Calculated properties

With transition-state theory on rev-vdW-DF2//r2SCAN+rVV10 (no better than guessing on published processes), we obtain for the initial uptake of Mo(CO)6 after the inhibitor pyrrole (100 Pa; a layer with a one-molecule gap in each cell wherever it stays) on bare W(110) versus amorphous Si<sub>3</sub>N<sub>4</sub> with 4.3 NH<sub>2</sub> and 4.3 NH per nm² (precursor partial pressure 10 Pa) (remark: this method missed its lab check on sticking probabilities; first steps on ideal surfaces, not a film's selectivity; one patch of a glass that a learned potential made; the slab has a lower form; this approach missed its lab check on selectivity; uptake on Si3N4 is rough; uptake on W(110) is rough) an orders of magnitude by which uptake on W(110) is faster than on Si<sub>3</sub>N<sub>4</sub> at 150 °C of 9.2 and an orders of magnitude by which uptake on W(110) is faster than on Si<sub>3</sub>N<sub>4</sub> at 250 °C of 6.1.